formula & space group & system & functional & remark & isotropic component of the aluminum-27 hyperfine interaction [MHz] & ²⁷Al dipolar hyperfine coupling b (A$_{∥}$ = a$_{iso}$ + 2b) [MHz] \\
\hline
wurtzite aluminum nitride & P6$_{3}$mc, no. 186 & Si–vacancy complex ($\mathrm{Si_{Al}}$–$\mathrm{Vac_{Al}}$), charge 0, spin 1, about C1 symmetry, nucleus: Al with 4 N at 1.86 to 1.92 Å, 5.03 Å from the atom with the most spin & HSE06 & the isotropic part lacks core polarization & -15.0 & 0.63 \\
corundum (alumina) & - & C–F complex ($\mathrm{C_{Al}}$–$\mathrm{F_{O}}$), charge +1, spin 1/2, about C1 symmetry, nucleus: Al with 6 O at 1.77 to 2.15 Å, 3.12 Å from the atom with the most spin & r2SCAN on HSE06 geometries & the isotropic part lacks core polarization & 16.2 & 1.47 \\